DFT results

- trigonal B5 Ga1 N3 P3 (space group P3m1): rev-vdW-DF2 electronic density of states near the Fermi level (within about 0.4 eV) 0.269 states/eV per atom
- trigonal Fe8 Ni3 Pt1 (space group P$\bar{3}$m1), +0.75% [0001] uniaxial strain: PBEsol electronic density of states near the Fermi level (within about 0.4 eV) 1.120 states/eV per atom, electron spin polarization in an energy window around E$_{F}$ -45.77 %, largest atomic spin magnetic moment 2.628 μB, E$_{strain}$ 0.461 meV per atom, uniaxial stress (+ tensile, − compressive) 2.231 GPa